First-principles data

Calculations on SbAlNP [R3m] with PBE yield a wavenumber of the lowest-lying optical phonon at the Brillouin zone centre (negative if imaginary) of 113.4 cm⁻¹.